At the r²SCAN on HSE06 geometries level, the magnesium-hafnium pair (Mg(Al)–Hf(Al)) in theta-aluminum(III) oxide (charge +1, spin 1/2, on the Al site with 6 O at a mean 1.93 Å and the Al site with 6 O at a mean 1.93 Å, about C1 symmetry, nucleus: Al with 6 O at 1.87 to 1.96 Å, 1.96 Å from the atom with the most spin) (remark: HSE06, which gave the structure, may spread the hole too far) shows a ²⁷Al CQ of 2.95 MHz and a N↑ − N↓ in the atom's Voronoi cell of -0.006 electrons.

At the PBEsol on HSE06 geometries level, the germanium-beryllium pair (Ge(Al)–Be(Al)) in w-aluminium nitride (charge -1, spin 1/2, about Cs symmetry, nucleus: Al with 4 N at 1.86 to 1.90 Å, 3.16 Å from the atom with the most spin, mean of 2 alike) (remark: this charge is never the stable one) shows a ²⁷Al CQ of 1.72 MHz and a N↑ − N↓ in the atom's Voronoi cell of 0.011 electrons.